Calculated properties

According to r²SCAN, the point defect W_Mo in Mo3Zn (Pm-3n) (1 in every 24 substituted) has an a of 4.931 Å, a ⟨d⟩ from the doped site to its 14 NNs of 2.863 Å and a lattice volume change on a per-atom basis of 0.076 %.
At the HSEsol+SOC level, a (001)-oriented surface of ordered Si0.5Ge0.5 (Pmma) (16.6-Å-thick slab passivated with hydrogen) shows a valence band maximum below the vacuum level of 4.83 eV.